tetragonal PSnSr [P4/nmm], neutral phosphorus monovacancy, supercell of 24 atoms
functional: SCAN
density of states within about 0.4 eV of the Fermi level: 0.243 states/eV per atom

BaPb3 [Pm-3m]
functional: r2SCAN
density of states within about 0.4 eV of the Fermi level: 0.435 states/eV per atom

hexagonal Nb3S4 [P63/m]
functional: r2SCAN+SOC
density of states within about 0.4 eV of the Fermi level: 0.415 states/eV per atom

hexagonal CrN2Ta [P-6m2]
functional: MS2
density of states within about 0.4 eV of the Fermi level: 0.459 states/eV per atom
spin polarisation near the Fermi level: 76.80 %
largest spin moment on one atom: 0.984 μB

δ-MoN [P63mc], neutral oxygen interstitial defect, supercell of 32 atoms
functional: PBE
density of states within about 0.4 eV of the Fermi level: 0.424 states/eV per atom

rhombohedral P3Sn [R-3m], neutral phosphorus self-interstitial, supercell of 32 atoms
functional: r2SCAN
density of states within about 0.4 eV of the Fermi level: 0.235 states/eV per atom

trigonal CHfN2Zr2 [P3m1]
functional: WC
density of states within about 0.4 eV of the Fermi level: 0.287 states/eV per atom

trigonal Hf4N6NbZr [P3m1]
functional: PBE
density of states within about 0.4 eV of the Fermi level: 0.329 states/eV per atom

orthorhombic Al4Ba [Immm], -3% biaxial strain in the (100) plane
functional: PBE
density of states within about 0.4 eV of the Fermi level: 0.296 states/eV per atom

rock-salt TiN [Fm-3m], P substituting for N, 1 in 16
functional: AM05
density of states within about 0.4 eV of the Fermi level: 0.425 states/eV per atom

rock-salt CHf [Fm-3m]
functional: PBEsol
remark: doubtful
density of states within about 0.4 eV of the Fermi level: 0.142 states/eV per atom

C15 Ir2Y, neutral yttrium monovacancy, supercell of 24 atoms
functional: PBEsol
density of states within about 0.4 eV of the Fermi level: 0.762 states/eV per atom

cubic C3N6Na5 [Im-3m]
functional: WC
remark: doubtful
density of states within about 0.4 eV of the Fermi level: 0.350 states/eV per atom

trigonal Nb2O3Se [P3m1], tantalum-on-niobium substitution (3-fold site), with 25% tantalum and -3% equibiaxial strain parallel to (0001) in the ordered crystal's frame
functional: LDA
remark: doubtful
density of states within about 0.4 eV of the Fermi level: 0.769 states/eV per atom

D022 Al3Zr, mercury-on-aluminum substitution (site 2 of 2), 1 in every 27 substituted
functional: PBEsol
density of states within about 0.4 eV of the Fermi level: 0.396 states/eV per atom

triclinic S2SeSn2Te [P1]
functional: rVV10
density of states within about 0.4 eV of the Fermi level: 0.273 states/eV per atom

monoclinic CoNiPt2Si4 [Pm], silver-on-platinum substitution (next to 2 Co, 2 Pt and 6 Si), with 25% silver and +0.5% equibiaxial strain parallel to (001) in the ordered crystal's frame
functional: PBE
density of states within about 0.4 eV of the Fermi level: 0.305 states/eV per atom

tetragonal AgLaPbSb [P4/nmm], zinc-on-silver substitution, 1 in every 8 substituted
functional: PBE
density of states within about 0.4 eV of the Fermi level: 0.556 states/eV per atom

hexagonal Cu3Sn [P63/mmc]
functional: PBEsol
density of states within about 0.4 eV of the Fermi level: 0.258 states/eV per atom

cubic BiCaHg [F-43m]
functional: PBE
density of states within about 0.4 eV of the Fermi level: 0.548 states/eV per atom

hexagonal HfS2Te2W [P-6m2]
functional: LDA
density of states within about 0.4 eV of the Fermi level: 0.474 states/eV per atom

B20 AlPt [P213], gallium-on-aluminum substitution, x_Ga = 25%
functional: optB86b-vdW
remark: doubtful
density of states within about 0.4 eV of the Fermi level: 0.194 states/eV per atom

LaAl2Ge2 [P-3m1], Ba substituting for La, 1 in 6
functional: r2SCAN+rVV10
density of states within about 0.4 eV of the Fermi level: 0.315 states/eV per atom

trigonal Al2CHf4N [P-3m1]
functional: LDA
density of states within about 0.4 eV of the Fermi level: 0.340 states/eV per atom

trigonal HfPtSe2Te2 [P3m1], neutral platinum monovacancy, supercell of 24 atoms
functional: r2SCAN+D3(BJ)
density of states within about 0.4 eV of the Fermi level: 0.435 states/eV per atom

hexagonal CuPSr [P63/mmc]
functional: r2SCAN
density of states within about 0.4 eV of the Fermi level: 0.097 states/eV per atom

AgCuAl3 [P3m1], neutral Al vacancy (12-fold site), 30-atom cell
functional: r2SCAN
density of states within about 0.4 eV of the Fermi level: 0.261 states/eV per atom

Ag [Fm-3m]
functional: LDA
density of states within about 0.4 eV of the Fermi level: 0.270 states/eV per atom

C15 CaPd2 [Fd-3m]
functional: r2SCAN+rVV10
density of states within about 0.4 eV of the Fermi level: 0.457 states/eV per atom

tetragonal BInSb2 [P-4m2], tin-on-indium substitution, 1 in every 8 substituted
functional: PBE
density of states within about 0.4 eV of the Fermi level: 0.188 states/eV per atom

MnP-type PtSi, aluminum-on-silicon substitution, x_Al = 12.5%
functional: r2SCAN
density of states within about 0.4 eV of the Fermi level: 0.208 states/eV per atom

tetragonal Al7Ni [I4/mmm]
functional: WC
density of states within about 0.4 eV of the Fermi level: 0.346 states/eV per atom